{"formula": "AgYCs₂F₆", "sg": "Fm3̄m", "case": "+3% biaxial strain in the (110) plane", "xc": "WC", "remark": "doubtful", "direction-averaged hole mass mh (harmonic mean) [m0]": 2.198}
{"formula": "NbTaK₂O₆", "sg": "C2", "xc": "r2SCAN+rVV10", "direction-averaged hole mass mh (harmonic mean) [m0]": 1.691}